Computed values

Calculations on an O atom (bonded to 3 In and 1 Ga at 1.90 to 2.37 Å) in a-InGaZnO4 (defect-free, melt-quenched sample 3) with LAK on r²SCAN geometries (remark: such values missed their lab check; a learned potential made the glass; the sign means little, as η is near 1) yield a ¹⁷O quadrupolar coupling constant C_Q of 2.55 MHz.